DFT results

TiGaAl2 (#139) / PET-OMat-S (machine-learned potential) (remark: without LO-TO splitting) / highest optical phonon frequency at Γ: 335 1/cm
ScPt2Al (#194) / PET-OMat-S (machine-learned potential) (remark: without LO-TO splitting) / highest optical phonon frequency at Γ: 315 1/cm
HgZnSe2 (Pmc21) / DFT (r2SCAN) (remark: without LO-TO splitting) / highest optical phonon frequency at Γ: 215 1/cm
ordered In0.25Ga0.25Al0.5Sb (#115) / DFT-PBEsol (remark: without LO-TO splitting) / highest optical phonon frequency at Γ: 323 1/cm
Sn3S2Se4 (#156), +1% uniaxial strain parallel to [0001] / r2SCAN+D3(BJ) (remark: without LO-TO splitting) / highest optical phonon frequency at Γ: 325 1/cm
LiScC (#216), +2% uniaxial strain parallel to [111] / DFT-PBEsol (remark: without LO-TO splitting) / highest optical phonon frequency at Γ: 519 1/cm
Pb4SnTe5 (#166) / MACE-MPA-0 (machine-learned potential) (remark: without LO-TO splitting) / highest optical phonon frequency at Γ: 139 1/cm
MoW2N3 (#155) / HSE12s (remark: without LO-TO splitting) / highest optical phonon frequency at Γ: 542 1/cm
LuGa2N3 (Imm2) / hybrid DFT (HSE06) (remark: without LO-TO splitting) / highest optical phonon frequency at Γ: 658 1/cm
In2Ga2BAs5 (#119) / DFT (LDA) (remark: without LO-TO splitting) / highest optical phonon frequency at Γ: 530 1/cm
gamma-magnesium hydride, Pca2_1 starting structure / DFT-PBEsol (remark: without LO-TO splitting) / highest optical phonon frequency at Γ: 1465 1/cm
TlSbTeO6 (#149) / DFT-PBEsol (remark: without LO-TO splitting) / highest optical phonon frequency at Γ: 652 1/cm
ordered MgAl0.5Ga1.5O4 (#166) / DFT (r2SCAN) (remark: without LO-TO splitting) / highest optical phonon frequency at Γ: 718 1/cm
BaZrSb2O8 (#164) / PBEsol+D3(BJ) (remark: without LO-TO splitting) / highest optical phonon frequency at Γ: 914 1/cm
L21 Co2FeAl, (001)-plane biaxial strain: -3%, cell clamped out of plane / SevenNet-0 (machine-learned potential) (remark: without LO-TO splitting) / highest optical phonon frequency at Γ: 357 1/cm
Mg3Mn2HgTe6 (P3m1) / DFT (r2SCAN) (remark: not the ground state; without LO-TO splitting) / highest optical phonon frequency at Γ: 277 1/cm